Calculated properties

formula & space group & system & theory & remark & result \\
\hline
the (334)[1-10] symmetric tilt grain boundary in C11b MoSi2 & - & - & r2SCAN & - & largest interstitial site radius, taken to the nearest atomic centre rather than the atom's surface 2.27 angstrom \\
gaseous Bi(OMe)3 & - & name: trimethoxobismuth & ωB97X-D3(BJ) & - & q$_{Hirshfeld}$(Bi) 0.73 e; Hirshfeld charge per OMe ligand -0.24 e \\
borophosphosilicate glass with three B and two P to 14 Si (modelled as Si28B6P4O75) & - & one NO molecule, at one cell's bottleneck, in a ring of 4 Si, 1 B, 2 P and 7 O atoms, centred 1.88 Å from the nearest atom of the undisturbed glass, closest contact N to O 2.33 Å & transition-state theory on r²SCAN+rVV10 & not checked against measurements; the glass is a bond-switching model; the search can miss sites where the gas takes an electron or reacts; uncertain by an order of magnitude or more; a real film may be far more permeable & log10 P at 25 °C for that cell (dilute-gas permeability P in mol/(m·s·Pa)) -32.6; log10 P at 200 °C for that cell (dilute-gas permeability P in mol/(m·s·Pa)) -26.4; log10 P at 400 °C for that cell (dilute-gas permeability P in mol/(m·s·Pa)) -23.2; log10 P at 900 °C for that cell (dilute-gas permeability P in mol/(m·s·Pa)) -19.9 \\
the aqueous oxidation of the Si-Sn bond of SiH3-SnH3 (a cluster model of SiGeSn) by HO2⁻ & - & 3 further explicit waters, etchant at 1 mol/L, multistep oxidation & ωB97M-V/SMD//B3LYP-D4 & this method missed its lab check & gas-phase ΔE$_{el}$ part of the activation Gibbs energy at 25 °C -76.1 kJ/mol; continuum solvation contribution to the Gibbs energy of activation at 25 °C 69.2 kJ/mol; ΔZPE‡ at 25 °C 3.7 kJ/mol; thermal enthalpy contribution to ΔG‡ at 25 °C 2.0 kJ/mol; entropic component of the activation free energy (−TΔS, 25 °C) 43.3 kJ/mol \\
the reaction CHC* → C2* + H* on Ru/Si-terminated CsCl-type RuSi(110) & - & - & harmonic transition-state theory on optB88-vdW//rev-vdW-DF2 & the same calculation in rev-vdW-DF2 missed its lab check on barriers; the surface itself rearranges & 200 °C forward rate constant, log10(k/s⁻¹) -0.9; 300 °C forward rate constant, log10(k/s⁻¹) 1.5; 400 °C forward rate constant, log10(k/s⁻¹) 3.2; log₁₀(k_−1/s⁻¹), reverse step, per site with θ = 1 for each reacting adsorbate, T = 300 °C 6.9 \\
bare Ru(0001) surface & - & tricarbonyl(trimethylenemethane)ruthenium adsorbed on a full inhibitor layer of 1,3-dimethylimidazol-2-ylidene (bound by IMe → C5H7N2* + ½ H2; 3.8 per nm²), surface cell area 1.57 nm² & r²SCAN+rVV10 & not checked against measurements & molecular adsorption energy (negative if bound) -0.54 eV \\
a-InGaZnO (In:Ga:Zn = 1:3:2) & - & Ga atom (neighbours O at 1.82, 1.83, 1.87 and 1.88 Å; nearest metal Ga at 2.91 Å; 4.63 Å from the defect) at an O vacancy (charge +1; the missing O was bonded to 3 Ga; nearest metals Ga at 1.9 Å, Ga at 1.9 Å, Ga at 2.1 Å, Ga at 3.5 Å and Ga at 3.6 Å) & HSE06 on r²SCAN geometries & not checked against measurements; a learned potential made the glass; this method's Ga and In couplings were 30 to 70% too small in two measured radicals; the isotropic part lacks core polarization; this form is never the stable one in HSE06 & isotropic average Tr(A)/3 of the ⁶⁹Ga hyperfine tensor 56.3 MHz; ⁶⁹Ga hyperfine tensor principal component with the smallest absolute value 54.3 MHz; principal ⁶⁹Ga hyperfine coupling constant of intermediate magnitude 54.5 MHz; principal ⁶⁹Ga hyperfine coupling constant of largest magnitude 60.0 MHz \\
cubic GaAs & F$\bar{4}$3m & O_As at the Ga core of the 90° Shockley partial dislocation, Burgers vector 1/6⟨112⟩, line along ⟨110⟩, glide plane (111), core structure: glide set, with the double-period reconstruction, one defect per 16.0 Å of line & HSE06 on r²SCAN geometries & the same calculation in r2SCAN missed its lab check in Si; includes the potential of a charged line, which depends on the cell & defect–dislocation binding energy for q = +1, positive for attraction 1.23 eV; defect–dislocation binding energy for q = -1, positive for attraction 1.09 eV \\
(10$\bar{1}$0) surface of AlN with one NH$_{2}$ group bonded to each outermost aluminum and one hydrogen atom to each outermost nitrogen & - & band of the antisymmetric N-H stretch of NH2 bonded to Al and Hf (one mode per cell) at the reacting site after the step N-H* + HfCl4 → N-HfCl3* + HCl, 0.9 nm² surface cell & HSE06-D3(BJ) & not checked against measurements; the product may have lower forms & infrared intensity per cell for polarization perpendicular to the surface 0.2 km/mol \\
N$_{2}$H$_{4}$* + O* → NH$_{2}$NH* + OH* on Mo(110) & - & - & RPBE//rev-vdW-DF2 & the barrier may be too low, as DFT didn't follow the whole path & energy barrier measured from the isolated adsorbed reactants 0.72 eV \\
TiO$_{2}$ with a rutile-type crystal structure & - & (110) film strained 50% of the way to the lattice of IrO2, space group Cmm2, the ideal rutile cell's axes a ≤ b & r²SCAN+rVV10 & not checked against measurements; undoped rutile TiO2 comes out much too soft & mean Ti polar displacement along the a axis 0.000 angstrom; average Ti polar off-centering along b 0.000 angstrom; polar displacement parallel to c averaged over titanium sites 0.110 angstrom \\
rutile SnO$_{2}$ & - & V$_{O}$, charge +1, spin 1/2, about C2v symmetry, nucleus: Sn with 5 O at 1.98 to 2.04 Å, 3.98 Å from the atom with the most spin & r²SCAN on HSE06 geometries & - & spin density integrated over the atom's Voronoi cell 0.095 electrons \\
amorphous Ru35Al65 & - & melt-quenched, atoms at rest & PBEsol + Kubo-Greenwood & the same calculation in r2SCAN missed its lab check on glasses; the true value may be far higher, owing to localization; one sample is partly crystalline; a learned potential made the glass & residual resistivity 324 μΩ cm \\
an SnS-type monolayer of SnSe & - & at -1% biaxial strain, relaxed from a polar start & r²SCAN+rVV10 & not checked against measurements & 2D stress σ along the armchair direction (σ > 0 for tension) -0.41 N/m; 2D stress in the zigzag direction (tensile positive) -0.64 N/m \\
amorphous ternary oxide containing indium and zinc in a mole ratio of 1 to 3 & - & Zn atom (bonded to 4 O; 3.07 Å from the defect) at interstitial H (charge -1; as H on metal; nearest metals Zn at 1.7 Å, Zn at 1.7 Å, Zn at 2.9 Å, In at 2.9 Å and Zn at 3.1 Å) & HSE06 on r²SCAN geometries & such values missed their lab check; a learned potential made the glass; usually not the lowest form at this charge & C_Q(⁶⁷Zn) 20.3 MHz \\
an O vacancy with added 2 H near the interface of amorphous Al2O3 on amorphous InGaZnO4 & - & 5.1 Å into the amorphous Al2O3 from interface 1 & r2SCAN & one site in one model; a nearby site is lower; a lower state of another sort isn't counted; a lower structure may be missing; the passivant doesn't stay bonded at the defect; not checked against measurements & −ΔE for the capture of 2 free H atoms, E$_{F}$ at the VBM of a-InGaZnO$_{4}$ 8.27 eV; passivation energy gain relative to 2 free H atoms (positive = bound), for a midgap Fermi level in a-InGaZnO$_{4}$ 6.76 eV \\
amorphous Al2O3 with 7.2 OH per nm² & - & reaction O-H* + HfCl4 → O-HfCl3* + HCl at a full inhibitor layer of aniline (bound by aniline + OH* → C6H6N* + H2O; 4.5 per nm²), 1.11 nm² cell, gas at 10 Pa & transition-state theory on optB88-vdW//r²SCAN+rVV10 & not checked against measurements; from a constrained structure, not a true saddle; one patch of a glass that a learned potential made; other bonds change too; the slab has a lower form; with estimated vibrations & log10 of the rate constant from the adsorbed state in s⁻¹ at 250 °C -36.4 \\
diamond cubic Si & Fd-3m & interstitial Nb, charge 0, spin 1/2, about C3v symmetry, nucleus: Si with 4 Si at 2.36 Å, 5.93 Å from the atom with the most spin, mean of 3 alike & HSE06 & sensitive to the k-mesh; the isotropic part lacks core polarization & ²⁹Si A-tensor principal component of least magnitude -9.65 MHz; median-magnitude eigenvalue of A(²⁹Si) -9.70 MHz; largest-magnitude principal value of the ²⁹Si hyperfine tensor -11.7 MHz \\
dipolar dissociation (DD) channel e⁻ + CoHF$_{2}$ → F⁻ + [CoHF]⁺ + e⁻ (gas phase) & - & - & ωB97M-V//ωB97X-D3(BJ) & not checked against measurements; spin-contaminated & thermodynamic threshold (T = 0 K) 10.74 eV \\
gas-phase dissociative electron attachment e⁻ + AlEt2Cl → AlEtCl⁻ + C2H5 & - & - & PBE0-D3(BJ)//ωB97X-D3(BJ) & not checked against measurements & thermodynamic threshold (T = 0 K) 1.66 eV \\
low-cristobalite SiO$_{2}$(101) with 4.9 single silanol groups per square nanometre & - & reaction O-MoOCl3* + H2S → O-MoOCl2(SH)* + HCl (co-reactant's ligand exchange; following O-H* + MoOCl4 → O-MoOCl3* + HCl; the grafted Mo is bonded to one O of the surface), 1.63 nm² supercell & transition-state theory on HSE06-D3(BJ)//r²SCAN+rVV10 & r2SCAN+rVV10 missed its lab check on barriers; the products lie above the transition state & log k (base 10, s⁻¹) referenced to the adsorbed state, T = 300 °C 7.8; log k (base 10, s⁻¹) referenced to the adsorbed state, T = 400 °C 8.5 \\
amorphous Al2O3 on amorphous SiO2 & - & Al atom (bonded to 1 F at 1.74 Å, 3 O at 1.76 to 2.09 Å and 1 Si at 2.40 Å; bonded to the added F; 2.2 Å into the amorphous Al2O3 from the interface) at an O vacancy with added F (charge -1; 1.1 Å into the amorphous Al2O3 from the interface) in a stack & HSE06 ΔSCF & atoms' shifts narrowly missed their lab check; one small model of the interface; atoms move off their sites; the frozen core made Al's shifts 12% off in test molecules & Al 2p binding energy shift with respect to the same atom without the defect -0.63 eV \\
gaseous PFCl2 & - & name: dichlorofluorophosphine & ωB97X-D3(BJ) & - & ZPVE 0.170 eV \\
non-polar orthorhombic (Pbcn) HfO2 & - & clamped to the polar phase's (001) plane at -2% biaxial strain, in its own lowest orientation & PBEsol & not checked against measurements & total energy difference with respect to the Pca2_1 ferroelectric film 27.8 meV per formula unit \\